formula; system; theory; remark; log10 of the reactive sticking coefficient at 300 °C, neglecting site blocking by the layer
reaction Ru(dmpd)2* → Ru(dmpd)* + dmpd* on Ru(10-15) precovered with 5.9 CO per nm²; 1.69 nm² cell, dmpd: 2,4-dimethylpentadienyl; harmonic transition-state theory on RPBE//rev-vdW-DF2; "a lower path may have been missed; any barrier to entering the layer is left out; DFT didn't follow the whole path; may be too fast, as any rise to the separated fragments isn't counted"; -16.9